Simulation summary

HSE06 on r²SCAN+rVV10 geometries gives a freestanding (001)-oriented monoclinic ZrO2 (P21/c) thin film with a thickness of 6 cation layers (with 1 HF taken up on each face per 27 Å² cell) (remark: not checked against measurements) a surface energy per unit area (mean of both faces, relative to the crystal and free HF at 0 K) of 0.11 J/m², an E − E_ref (ref.: bulk monoclinic P21/c with isolated HF at 0 K) of 30.5 meV per cation and a ΔE_ads per HF vs. the bare slab (exothermic if negative) of -2.290 eV.
PBEsol on r²SCAN+rVV10 geometries gives a freestanding (001)-oriented monoclinic Hf0.5Zr0.5O2 (P21/c) thin film with a thickness of 6 cation layers (Hf and Zr in alternate planes, with 1 × (O replaced by 2 F) on each face per 27 Å² cell) (remark: not checked against measurements) a surface energy per unit area (mean of both faces, relative to the crystal and free HF and H2O at 0 K) of 0.01 J/m², a relative energy (references: monoclinic P21/c bulk, free HF and free H2O, 0 K) of 4.4 meV per cation, an E(parent bulk) − E(monoclinic P21/c bulk) of 0.1 meV per cation, a total-energy change per oxygen atom of the bare film replaced by 2 F, with uptake of HF and release of H2O (exothermic if negative) of -2.663 eV and an abs. face-to-face vacuum-level offset of 0.07 eV.
r²SCAN+rVV10 gives a freestanding (010)-oriented monoclinic HfO2 (P21/c) thin film with a thickness of 6 cation layers (with 2 × (O replaced by 2 F) on each face per 26 Å² cell) (remark: not checked against measurements) a surface energy per unit area (mean of both faces, relative to the crystal and free HF and H2O at 0 K) of -1.05 J/m², a relative energy (references: monoclinic P21/c bulk, free HF and free H2O, 0 K) of -288.9 meV per cation, a total-energy change per oxygen atom of the bare film replaced by 2 F, with uptake of HF and release of H2O (exothermic if negative) of -2.343 eV, an abs. face-to-face vacuum-level offset of 0.00 eV and a shift in bulk-based ionization potential from the bare-slab value (averaged over both surfaces) of 0.82 eV.